DFT results

Task: estimate the PBE0-D3(BJ)/SMD//B3LYP-D4 result for H2F3⁻-induced Si–O bond scission in Si(OSiH3)(CH3)2–OSiH3 (low-k OSG cluster model) in aqueous solution (3 additional explicit water molecules, 1 M etchant, associative mechanism) (remark: this method missed its lab check).
Answer: complexation free energy at 25 °C (reactant complex minus separated reactants) 33.6 kJ/mol, G(TS1) − ΣG(isolated reactants) at 25 °C (Si–F bond formation and 2 H transfers) 82.9 kJ/mol, Gibbs free energy change for forming the intermediate adduct from the separated reactants at 25 °C 72.7 kJ/mol, relative free energy of TS2 at 25 °C (Si-O cleavage, separated reactants taken as zero) 76.0 kJ/mol and ΔG(separated reactants → product complex) at 25 °C 33.3 kJ/mol

Q: What does LAK on r2SCAN geometries give for a Ga atom (bonded to 4 O; to 5 O without the defect; 2.47 Å from the defect) at an O vacancy holding one H (charge -1; as H on metal; the missing O was bonded to 2 In and 2 Ga; nearest metals Ga at 2.3 Å, In at 2.3 Å, Ga at 2.5 Å, In at 2.7 Å and Ga at 2.8 Å) in a-In-Ga-O (cation ratio In:Ga = 1:1) (remark: such values missed their lab check; a learned potential made the glass; it may ionize in a larger cell; metals trap two of the electrons, and in HSE06 such forms are almost never as stable as charge +1)?
A: The ⁷¹Ga quadrupole coupling constant (C_Q) is 34.6 MHz.

Q: What does HSE06 ΔSCF give for an O atom (bonded to 1 H at 1.00 Å and 1 Si at 1.61 Å with an angle of 112°; bonded to the added H; 2.0 Å into the amorphous SiO2 from the interface) at interstitial H (charge -1; 1.2 Å into the amorphous SiO2 from the interface) in a stack of SiO2 on 4H-SiC(1-100) (remark: atoms' shifts narrowly missed their lab check; one small model of the interface; its carriers may lie in a trap of the stack's own; the H stays a proton, with its electrons on the stack's own atoms)?
A: The O 1s binding energy shift with respect to the same atom without the defect is -1.67 eV.

Q: What does r²SCAN give for the 16 non-hydroxyl O atoms (those within 4 Å of the defect) at an O vacancy holding two H (charge +2; as one H on metal and a hydroxyl; the missing O was bonded to 4 Zn; nearest metals Zn at 1.9 Å, Zn at 1.9 Å, Zn at 2.1 Å, Zn at 3.2 Å and Zn at 3.4 Å) in a-In-Zn-O (cation ratio In:Zn = 1:3) (remark: not checked against measurements; a learned potential made the glass; without the cell's charged background, about 0.2 eV higher per unit of positive charge)?
A: The average initial-state O 1s core-level binding energy shift relative to the same atoms in the defect-free structure is 0.17 eV.

Q: What does ωB97X-D3(BJ) give for gaseous SbCl3(OMe2) (name: trichloro(dimethyl ether)antimony)?
A: The E_ZPE is 2.328 eV.

Task: estimate the ωB97M-V/C-PCM//B3LYP-D4 result for the aqueous cleavage of the Si-O bond of SiF3-OAl(OH)3⁻ (a cluster model of a silicate of Al) by water (helped by H3PO4) (3 additional explicit water molecules, 1 M etchant, associative mechanism) (remark: this method missed its lab check; includes the metal's uptake of water; the metal may hold too few waters; forms with a further bridge, which can be much lower, were left out).
Answer: complexation free energy at 25 °C (reactant complex minus separated reactants) 1.4 kJ/mol, G(TS1) − G(separated reactants) for Si–O bond formation with H transfer at 25 °C 18.2 kJ/mol, free-energy difference at 25 °C (first intermediate, an adduct, minus separated reactants) 5.8 kJ/mol, Gibbs free energy of TS2 (2 H transfers) relative to the separated reactants at 25 °C 5.5 kJ/mol, Gibbs energy ΔG of the 2nd intermediate (addition complex) relative to the infinitely separated reactants at 25 °C -3.9 kJ/mol and ΔG(isolated reactants → TS3) at 25 °C with the Si-O bond forming in TS3 24.6 kJ/mol

Q: What does r2SCAN+rVV10 give for a surface Hf atom (bonded to 6 O and H; 1.6 Å below the adsorbate-free surface's top heavy atom) beside the adsorbed product of the step O-SiH2(NHtBu)* + H2O → O-SiH2(OH)* + tBuNH2 (earlier: SiH2(NHtBu)2 binds at O-H and loses NHtBu as tBuNH2) on OH-terminated m-HfO2(-111) (terminal OH: 2.3 nm⁻², bridging OH: 2.3 nm⁻²) (at a coverage of 0.76/nm²) (remark: the product may have lower forms)?
A: The shortest Hf–O bond length is 2.01 angstrom, the length of the longest hafnium–oxygen bond is 2.20 angstrom and the bond distance R(Hf–H) is 2.06 angstrom.

Task: estimate the harmonic transition-state theory on r2SCAN+rVV10//rev-vdW-DF2 result for the dissociation of adsorbed CH3CH2I to adsorbed CH2CH2I and H on Rh(111) with 1.9 preadsorbed acetylacetonate ligands per nm² (1.57 nm² cell, acac: acetylacetonate) (remark: the same calculation in rev-vdW-DF2 missed its lab check on clean surfaces' barriers; any barrier to entering the layer is left out; the slab's lower magnetic state isn't used).
Answer: log10 of the reactive sticking coefficient at 300 °C, neglecting site blocking by the layer -0.1

Task: estimate the r2SCAN+rVV10//rev-vdW-DF2 result for CH2CH2OH on CH2CHCH2-precovered Ru(0001) (2.9 CH2CHCH2/nm²) (supercell area of 1.02 nm²) (remark: the same calculation in rev-vdW-DF2 missed its lab check on clean surfaces).
Answer: formation energy w.r.t. CH4(g) + H2O(g) + H2(g) 1.47 eV and change in E_ads with respect to the pristine surface (positive = less strongly bound) 0.30 eV

Q: What does rev-vdW-DF2 give for an adlayer of Cp on Al/Cu-terminated θ-CuAl2(101) (supercell area of 1.88 nm²)?
A: The electron work function at a surface coverage of 0.5 nm⁻² is 4.41 eV, the adsorbate Bader charge, averaged over the adlayer, at 0.5 adsorbates/nm² is -0.62 e, the electron work function at a surface coverage of 1.1 nm⁻² is 4.29 eV, the adsorbate Bader charge, averaged over the adlayer, at 1.1 adsorbates/nm² is -0.62 e, the electron work function at a surface coverage of 1.6 nm⁻² is 4.20 eV and the adsorbate Bader charge, averaged over the adlayer, at 1.6 adsorbates/nm² is -0.63 e.

Task: estimate the TASK result for interstitial O near the interface of amorphous HfO2 on amorphous InGaZnO4 (0.8 Å into the amorphous InGaZnO4 from interface 2, bonded to 1 Hf + 1 In + 1 O at charge +1, bonded to 1 Ga + 2 Hf at charge -2) (remark: one site in one model; shallow levels aren't counted; includes a wider rearrangement of the stack).
Answer: thermodynamically stable charge state with EF at the valence band maximum of amorphous InGaZnO4 1 e and equilibrium defect charge in the n-type limit, EF = EC of amorphous InGaZnO4 -2 e

Q: What does HSE06+rVV10 on r2SCAN+rVV10 geometries give for In adatom on freestanding pristine h-BN monolayer, biaxially stretched by 4% (remark: the same calculation in r2SCAN+rVV10 missed its lab check)?
A: The depth of the deepest binding site below the free-atom energy (positive if bound) is 0.33 eV and the transition-state energy for penetration relative to the free atom is 7.51 eV.

Q: What does HSE06 give for Si on B's site next to Si on B's site in h-BN (space group P63/mmc) (at the measured lattice, charge +1, spin 1/2, about C1 symmetry, nucleus: N with 2 B at 1.43 Å and 1 Si at 1.69 Å, 1.69 Å from the atom with the most spin)?
A: The isotropic ¹⁴N hfcc is 20.0 MHz, the dipolar hyperfine coupling T of ¹⁴N (A∥ = A_iso + 2T) is 3.17 MHz, the e²Qq/h (¹⁴N) is -1.16 MHz, the asymmetry of the EFG tensor is 0.04, the net unpaired spin inside the atomic Voronoi polyhedron is 0.057 electrons and the s contribution to the site's PAW-sphere spin magnetisation is 0.007 electrons.

Task: estimate the r2SCAN+rVV10//rev-vdW-DF2 result for Al(CH3)3F* + ZrF3* → Al(CH3)2F* + Zr(CH3)F3* on the Al-terminated (110) surface of D0₂₃ ZrAl3 (remark: the same calculation in rev-vdW-DF2 missed its lab check; the saddle is only one stage's, and another may be higher; DFT didn't follow the whole path).
Answer: Ea relative to separately adsorbed reactants 0.41 eV

Task: estimate the r²SCAN result for a Ga atom (with a share of the trapped electrons; neighbours O at 1.87, 1.91 and 1.93 Å; nearest metal Ga at 2.49 Å; 2.54 Å from the defect) at interstitial H (charge -1; as a hydroxyl; nearest metals Ga at 2.5 Å, Zn at 2.6 Å, Zn at 2.8 Å, Zn at 2.8 Å and Ga at 3.1 Å) in a-Ga-Zn-O (cation ratio Ga:Zn = 1:1) (remark: such values missed their lab check; a learned potential made the glass; metals trap two of the electrons; includes a lasting rearrangement of the glass).
Answer: ⁷¹Ga quadrupole coupling constant (C_Q) -19.2 MHz and asymmetry ηQ of the quadrupole coupling tensor 0.61

Q: What does RPBE give for Rh at the Cu(111)/bcc Ta(110) coincidence interface (areal solute density 1/0.78 nm⁻², commensurate 14:10 surface cells, θ = 10.2°, ε(Ta) = 3.1%, -2.7%) (remark: not checked against measurements; an idealized interface, with no sites tried inside the Ta)?
A: The E_seg at the most favorable segregation site, relative to a substitutional site in bulk Cu (negative if bound) is -0.83 eV.

Q: What does r2SCAN+rVV10 give for CF4 on hydroxylated rutile SnO2(110) (4.7 terminal OH, 4.7 bridging OH per nm²) (adsorbed as the whole molecule, 0.78 per square nanometre)?
A: The sum of the net atomic Bader charges over the adsorbate is -0.02 e and the vacuum level shift ΔE_vac due to adsorption is 0.00 eV.

Q: What does HSE06 give for interstitial oxygen near the interface between amorphous Al2O3 and bixbyite In2O3(001) (7.5 Å into the bixbyite In2O3 from interface 1, bonded to 1 In + 2 O at charge +2, bonded to 4 In at charge -2) (remark: one site in one model; shallow levels aren't counted; the defect moves or rebonds away from this site; its depth differs with its charge)?
A: The energetically favored charge state for a Fermi energy at the top of the bixbyite In2O3 valence band is 2 e and the lowest-energy charge state when the Fermi level lies at the conduction band edge of bixbyite In2O3 is -2 e.

Task: estimate the r²SCAN result for an O atom (bonded to 1 In and 2 Ga; to 2 In and 2 Ga without the defect; 3.35 Å from the defect) at an O vacancy with one H 2.6 Å away (charge -1; as H on metal; the missing O was bonded to 3 In and 1 Ga; the metals nearest to the vacant site are In at 1.7 Å, Ga at 2.2 Å, In at 2.2 Å, Ga at 2.5 Å and Ga at 3.5 Å) in a-In-Ga-O (cation ratio In:Ga = 2:1) (remark: not checked against measurements; a learned potential made the glass; metals trap two of the electrons, and in HSE06 such forms are almost never as stable as charge +1; without the cell's charged background, about 0.2 eV higher per unit of positive charge; with the core hole its sign may differ).
Answer: initial-state contribution to the O 1s binding energy shift from the average over O atoms in the defect-free film 0.03 eV and initial-state oxygen 1s core-electron binding energy minus that of the same atom without the defect -0.46 eV

Q: What does r²SCAN give for a Zn atom (with a share of the trapped electrons; neighbours O at 1.90 and 2.13 Å; nearest metal Zn at 2.38 Å; 1.71 Å from the defect) at an O vacancy with one H 4.0 Å away (charge -1; as H on metal; the missing O was bonded to 1 Ga and 2 Zn; the metals nearest to the vacant site are Zn at 1.4 Å, Zn at 1.7 Å, Ga at 2.1 Å, Ga at 3.1 Å and Zn at 3.2 Å) in a-Ga-Zn-O (cation ratio Ga:Zn = 1:2) (remark: not checked against measurements; a learned potential made the glass; metals trap two of the electrons, and in HSE06 such forms are almost never as stable as charge +1; without the cell's charged background, about 0.2 eV higher per unit of positive charge; with the core hole its sign may differ)?
A: The initial-state contribution to the Zn 1s binding energy shift from the average over Zn atoms in the defect-free film is 0.73 eV and the initial-state zinc 1s core-electron binding energy minus that of the same atom without the defect is 0.14 eV.

Q: What does HSE06 on r2SCAN geometries give for AlAs (F-43m) with C on 3.12% of the Al sites (6.8×10²⁰ cm⁻³) (periodic array of neutral dopants, at the undoped r2SCAN lattice, no spin-orbit coupling) (remark: not checked against measurements)?
A: The calculated minority-spin in-gap impurity band centroid above the valence band edge is 1.79 eV, the calculated E_min − EV for the minority-spin impurity band in the band gap is 1.41 eV, the calculated energy above Ev of the top of the minority-spin impurity band in the band gap is 1.91 eV, the occupation of the minority-spin impurity band in the band gap is 0.0 %, the fraction of the minority-spin in-gap impurity band localized on C is 22 % and the contribution of the atoms neighboring C to the minority-spin in-gap impurity band is 36 %.

Q: What does DD-PBE0 on r2SCAN geometries give for Zn_i in amorphous MgSiO3 (q = +2, cell-to-cell mean) (remark: not checked against measurements; a learned potential made the glass; a lower path may be missing)?
A: The Em for migration 10 Å away from the lowest-energy site is 2.69 eV.

Q: What does r2SCAN on r2SCAN+rVV10 geometries give for a surface O atom (bonded to 2 H and Zn; donating an H bond to Cl, donating an H bond to O; 0.6 Å above the adsorbate-free surface's top heavy atom) beside reacted HCl (split into Cl (on Zn) and H (on O)) on hydroxylated wurtzite ZnO(0001) (5.6 bridging OH/nm²) (at a coverage of 0.92/nm²) (remark: the slab has an unscreened polarization field; other products may be lower)?
A: The atoms-in-molecules (AIM) charge on O in the ground state is -1.33 e and the atoms-in-molecules (AIM) charge on O with the core vacancy present and its charge counted is -1.04 e.

Task: estimate the HSE06 on r2SCAN geometries result for a Zn atom (bonded to 4 O at 1.89 to 2.04 Å) in amorphous InGaZnO_x (In/Ga/Zn molar ratio 2/1/3) (quenched, defect-free, sample ID 6) (remark: such values missed their lab check; a learned potential made the glass).
Answer: ⁶⁷Zn quadrupole coupling C_Q (eQV_zz/h) -21.6 MHz

Q: What does HSE06 on r2SCAN geometries give for an In atom (bonded to 6 O; 3.95 Å from the defect) at an O vacancy holding two H (charge 0; as two H on metals; the missing O was bonded to 1 In and 2 Ga; nearest metals Ga at 2.0 Å, Ga at 2.2 Å, In at 2.7 Å, In at 3.4 Å and In at 3.6 Å) in amorphous InGaZnO_x (In/Ga/Zn molar ratio 3/1/1) (remark: such values missed their lab check, which had only other elements; a learned potential made the glass)?
A: The ¹¹⁵In quadrupole coupling C_Q (eQV_zz/h) is 174 MHz.

Task: estimate the PBEsol result for randomly placed Cl atoms on Si sites in NiSi (space group Pnma) (3.1 per 100 lattice sites, or 6% of the Si sites).
Answer: theoretical density 6.03 g/cc and relative volume difference from the pristine crystal with the same number of sites (uncertain by 0.5 percentage points or more) 1.5 %

Task: estimate the r2SCAN+rVV10 result for a tetragonal P4mm KNbO3(001) slab between two VN(001) contacts held at the same potential (16 cation planes thick, ending in NbO2 below and KO above, rock-salt VN strained to fit the film, started as one domain, polarized away from the top interface, planes counted from the interface that the polarization points away from) (remark: not checked against measurements).
Answer: layer-projected DOS at the Fermi energy, cation layer 13 0.0050 per eV per cation, layer-projected DOS at the Fermi energy, cation layer 14 0.42 per eV per cation, layer-projected DOS at the Fermi energy, cation layer 15 0.0066 per eV per cation and layer-projected DOS at the Fermi energy, cation layer 16 0.40 per eV per cation

Q: What does r2SCAN on r2SCAN+rVV10 geometries give for a C atom (in C4H13N2Si; bonded to 3 H and N; one of 4 alike) of the adsorbed product of the step O-H* + SiH(NMe2)3 → O-SiH(NMe2)2* + HNMe2 on OH-terminated α-Al2O3(0001) with terminal and bridging OH densities of 5.1 and 5.1 nm⁻², respectively (at a coverage of 0.73/nm²) (remark: the product may have lower forms)?
A: The atoms-in-molecules (AIM) charge on C in the ground state is 0.24 e, the atoms-in-molecules (AIM) charge on C with the core vacancy present and its charge counted is -0.82 e, the Bader electron gain ΔN of the adsorbate in response to core ionization (overestimates the transferred charge) is 0.13 and the initial-state C 1s CLS range over like atoms (max − min) is 0.23 eV.

Q: What does LAK on r2SCAN geometries give for Mn-doped Si (Fd-3m, 3.9×10²⁰ cm⁻³, 0.781 at.% substitutional Mn) (regularly spaced neutral dopants, constrained to the pristine r2SCAN cell, no SO coupling) (remark: not checked against measurements; the valence band edge is ill-defined)?
A: The calculated mean in-gap impurity-band position ⟨EIB⟩ − E_VBM (majority spin) is 0.50 eV, the calculated lower edge of the majority-spin in-gap impurity band relative to the VBM is 0.16 eV, the calculated highest energy of the dopant-induced gap band in the majority spin channel with respect to the VBM is 0.76 eV, the fractional occupancy f of the majority-spin impurity band within the gap is 33 %, the fraction of the majority-spin in-gap impurity band localized on Mn is 31 % and the contribution from the neighbours of Mn to the impurity band in the band gap (majority spin) is 28 %.

Q: What does LAK on r2SCAN geometries give for an O atom (bonded to 3 In; 2.91 Å from the defect) at interstitial H (charge +1; as a hydroxyl; nearest metals In at 2.8 Å, Zn at 2.8 Å, In at 2.9 Å, Ga at 3.4 Å and In at 3.7 Å) in amorphous InGaZnO_x (In/Ga/Zn molar ratio 10/1/1) (remark: such values missed their lab check; a learned potential made the glass; includes a lasting rearrangement of the glass)?
A: The electric quadrupole coupling constant C_Q of the O-17 nucleus is 5.09 MHz.

Q: What does RPBE//rev-vdW-DF2 give for the reaction MoF6* → MoF5* + F* on Mo(110) precovered with 10.7 CO per nm² (1.12 nm² cell) (remark: any barrier to entering the layer is left out)?
A: The transition-state energy relative to the gas-phase reactant is 2.43 eV.

Task: estimate the rev-vdW-DF2 result for the band of the symmetric Hf-Cl stretch of Cl bonded to Hf (mixed with the skeletal bend at Hf bonded to three Cl and three O; one mode per cell) at the reacting site after the step Ta-O-H* + HfCl4 → Ta-O-HfCl3* + HCl (earlier: TaCl5 binds at O-H and loses Cl as HCl, then H2O replaces the grafted group's Cl with OH, releasing HCl (four times)) on OH-terminated α-cristobalite SiO2(101) with 4.9 single Si-OH groups per nm² (1.6 nm² surface cell) (remark: such values missed their lab check in r2SCAN+rVV10; the product may have lower forms; less sure, as it couples to atoms that were held).
Answer: harm. freq. 328 cm⁻¹